DFT results

Compound & Space group & Functional & Remark & Magnetic moment [μB per atom] \\
\hline
Rb₃VS₄ (rubidium vanadium sulfide) & I4̄3m & DFT-PBE & - & 0.0 \\
CsMgScSe₂S & Cmcm & r2SCAN+rVV10 & - & 0.0 \\
KMnPdBr₅ (potassium manganese palladium bromide) & P2₁/m & r2SCAN+U+rVV10 & - & 0.0 \\
Cu₂SiSe₃ & Cmc2₁ & HSEsol & - & 0.0 \\
AgBiSeCl₂ & Cmcm & r2SCAN+rVV10 & - & 0.0 \\
Zn₂Ni₃FeO₈ (zinc nickel iron oxide) & C2/m & DFT-r2SCAN & - & 0.0 \\
Cr2RuO6 & P42/mnm & r2SCAN+U & - & 0.2 \\
beta-silver metavanadate & Cm & DFT-r2SCAN & - & 0.0 \\
Ag₂HgSnSe₄ (silver mercury tin selenide) & Pc & r2SCAN+rVV10 & - & 0.0 \\
CsTl₂TaS₄ (cesium thallium tantalum sulfide) & I4̄2m & DFT-r2SCAN & - & 0.0 \\
BiOsSe & P21/c & r2SCAN+rVV10 & - & 0.0 \\
Na₂LuYS₄ (sodium lutetium yttrium sulfide) & R3̄m & DFT-r2SCAN & - & 0.0 \\
Ho3AlS6 & R3 & DFT-r2SCAN & 4f moments left out & 0.0 \\
Ti₂MoTe₂ (titanium molybdenum telluride) & I4/mmm & r2SCAN+rVV10 & - & 0.0 \\
Ni₃PaS₄ (nickel protactinium sulfide) & Pm3̄n & DFT-r2SCAN & - & 0.0 \\
intermetallic LiPdCuAu & P4/nmm & DFT-r2SCAN & - & 0.0 \\
MgTi6N3 & R-3m & DFT-r2SCAN & - & 0.1 \\
Pu2Mo3Si4 & P21/c & DFT-r2SCAN & - & 1.1 \\
tetragonal bismuth cobaltite & P4mm & r2SCAN+U+rVV10 & - & 0.0 \\
cesium lead bromide & Cmcm & HSEsol & - & 0.0 \\
NdSmO₃ (neodymium samarium oxide) & Cmc2₁ & DFT-r2SCAN & 4f moments left out & 0.0 \\
Sc₂NiGe (scandium nickel germanide) & Amm2 & DFT-PBE & - & 0.0 \\
PdTlPb2 & Cmce & DFT-r2SCAN & - & 0.0 \\
SrCu₂S₂ (strontium copper sulfide) & P3̄m1 & r2SCAN+rVV10 & - & 0.0 \\
CrMoN₃ (chromium molybdenum nitride) & P4/nmm & DFT-r2SCAN & - & 0.0 \\
CsNi₃S₄ (cesium nickel sulfide) & P6/mmm & DFT-PBE & - & 0.1 \\
TaOI3 & C2/m & r2SCAN+D4 & - & 0.0 \\
SnP₆S & Cm & optB86b-vdW & - & 0.0 \\
Ba₃FeO₅ (barium iron oxide) & I4/mcm & DFT-PBE & - & 0.0 \\
Ca₃Ti₂O₇ (calcium titanium oxide) & I4/mmm & DFT-r2SCAN & - & 0.0 \\
cerium oxyfluoride & P4/nmm & DFT-r2SCAN & - & 0.3 \\
sulfur dibromide & I4₁md & r2SCAN+rVV10 & - & 0.0 \\